{"compound": "wurtzite AlN", "space_group": "P63mc", "system": "Ti on Al's site, charge -1, spin 1, about C3v symmetry, nucleus: N with 4 Al at 1.89 Å, 4.26 Å from the atom with the most spin, mean of 6 alike", "method": "r²SCAN on HSE06 geometries", "remark": "in a test radical the isotropic part was over 25% off the all-electron value", "¹⁴N isotropic hyperfine coupling constant [MHz]": 0.54, "dipolar hyperfine coupling T of ¹⁴N (A∥ = A_iso + 2T) [MHz]": 0.08}